First-principles data

Calculations on the (001) α-cristobalite GeO2 surface (#92) (d_slab = 9.1 Å) with PBE yield a mean distance to the nearest neighbour of 1.735 Å, a distance between the film's outermost nuclei of 8.686 Å and a shortest distance between two atoms of 1.639 Å.
Calculations on the (100) Ba2Sb surface (#139) (d_slab = 5.3 Å) with PBE yield a mean distance to the nearest neighbour of 3.483 Å, a distance between the film's outermost nuclei of 4.979 Å and a shortest distance between two atoms of 3.435 Å.
Calculations on the (001) face of reidite (ZrSiO4) (#88) (d_slab = 10.6 Å) with PBE yield a mean distance to the nearest neighbour of 1.745 Å, a distance between the film's outermost nuclei of 9.683 Å and a shortest distance between two atoms of 1.668 Å.
Calculations on the (11-20) NiPd surface (#166) (d_slab = 8.1 Å) with PBE yield a mean distance to the nearest neighbour of 2.521 Å, a distance between the film's outermost nuclei of 6.818 Å and a shortest distance between two atoms of 2.423 Å.